{"compound": "Rb3TeF8", "space_group": "I-42m, no. 121", "method": "r²SCAN", "formation energy [eV per atom]": -2.56}
{"compound": "BaCaBiAmO6", "space_group": "P-1", "method": "r²SCAN", "formation energy [eV per atom]": -2.51}
{"compound": "InAgMg2", "space_group": "I4/mmm, no. 139", "method": "r²SCAN", "formation energy [eV per atom]": -0.14}
{"compound": "Ir3Zr2Mg", "space_group": "P4/mmm, no. 123", "method": "r²SCAN", "formation energy [eV per atom]": -0.80}
{"compound": "MnMgTe4", "space_group": "P21/c, no. 14", "method": "r²SCAN+rVV10", "formation energy [eV per atom]": -0.56}
{"compound": "Zn3Ru2La", "space_group": "P6/mmm, no. 191", "method": "r²SCAN", "formation energy [eV per atom]": -0.19}
{"compound": "C12H18Br6", "space_group": "P-1, no. 2", "method": "r²SCAN+rVV10", "formation energy [eV per atom]": -0.12}
{"compound": "YIr2Ga2", "space_group": "I4/mmm", "method": "r²SCAN", "formation energy [eV per atom]": -0.80}
{"compound": "PuCr2Li3S6", "space_group": "C2/m, no. 12", "method": "r²SCAN", "formation energy [eV per atom]": -1.46}
{"compound": "K4NaZn3F12", "space_group": "Im-3m", "method": "r²SCAN", "formation energy [eV per atom]": -2.76}
{"compound": "CeAl2CmO6", "space_group": "Imm2, no. 44", "method": "r²SCAN+U", "formation energy [eV per atom]": -3.62}
{"compound": "RbCsGeF6", "space_group": "P312, no. 149", "method": "r²SCAN", "formation energy [eV per atom]": -2.94}
{"compound": "ordered Rb0.5Na0.5GaBr4", "space_group": "R-3, no. 148", "method": "r²SCAN+rVV10", "formation energy [eV per atom]": -1.31}
{"compound": "C8H24AuIP2", "space_group": "Cmcm, no. 63", "method": "r²SCAN+rVV10", "formation energy [eV per atom]": -0.19}
{"compound": "Cs5P5Se12", "space_group": "P-4, no. 81", "method": "r²SCAN+rVV10", "formation energy [eV per atom]": -0.75}
{"compound": "Zn12AgMg16", "space_group": "Cm, no. 8", "method": "r²SCAN", "formation energy [eV per atom]": -0.08}
{"compound": "TcCaO4", "space_group": "I41/a, no. 88", "method": "r²SCAN", "formation energy [eV per atom]": -2.26}
{"compound": "Cr2CaSe4", "space_group": "P2/m, no. 10", "method": "r²SCAN", "formation energy [eV per atom]": -1.23}
{"compound": "Pt3NiLa4", "space_group": "Pmm2, no. 25", "method": "r²SCAN", "formation energy [eV per atom]": -1.01}
{"compound": "HfZr14Nb", "space_group": "Amm2", "method": "r²SCAN", "formation energy [eV per atom]": 0.05}
{"compound": "AlZn4Au3Y2", "space_group": "P-4m2, no. 115", "method": "r²SCAN", "formation energy [eV per atom]": -0.57}
{"compound": "AlAgSiO4", "space_group": "I-4, no. 82", "method": "r²SCAN", "formation energy [eV per atom]": -2.51}
{"compound": "Al4Rh2LaSr", "space_group": "Amm2, no. 38", "method": "r²SCAN", "formation energy [eV per atom]": -0.75}
{"compound": "AmMnO3", "space_group": "Pnma, no. 62", "method": "r²SCAN+U", "formation energy [eV per atom]": -2.71}
{"compound": "Pb2Rh2O7", "space_group": "Fd-3m", "method": "r²SCAN", "formation energy [eV per atom]": -1.11}
{"compound": "IrFe6Ge", "space_group": "R-3m, no. 166", "method": "r²SCAN", "formation energy [eV per atom]": -0.08}
{"compound": "Co2Rh5Pt2", "space_group": "C2/m", "method": "r²SCAN", "formation energy [eV per atom]": -0.03}
{"compound": "Rb2InBiH", "space_group": "P21/m", "method": "r²SCAN+rVV10", "formation energy [eV per atom]": -0.33}
{"compound": "LiTi3Cl8", "space_group": "Cm", "method": "r²SCAN+U+rVV10", "formation energy [eV per atom]": -1.92}
{"compound": "Zr4GaSe8", "space_group": "R-3m, no. 166", "method": "r²SCAN+rVV10", "formation energy [eV per atom]": -1.41}
{"compound": "Ni2Se3", "space_group": "R-3c, no. 167", "method": "r²SCAN", "formation energy [eV per atom]": -0.30}
{"compound": "InNi2Mg", "space_group": "P63/mmc, no. 194", "method": "r²SCAN", "formation energy [eV per atom]": -0.15}